VASP (PBEsol with hybrid band edges) gives GaAs grown in a hydrogen ambient (10^−1 bar, 700 °C, anion share 0.38) with Zn at a doping level of 10^17.4 cm⁻³ and given a post-growth anneal at 400 °C a log10 of the holes per cm³ of 17.36, a log10 of the compensating charge per cm³ of 12.51 and a supersaturation of -0.822 eV. VASP (PBEsol with hybrid band edges) gives GaSb grown in a hydrogen ambient (10^−1 bar, 700 °C, anion share 1) with Zn at a doping level of 10^20.37 cm⁻³ and given a post-growth anneal at 400 °C a log10 of the holes per cm³ of 20.36, an acceptor level of 0.0107 eV, a log10 of the solubility per cm³ of 20.52 and a supersaturation of -0.0961 eV.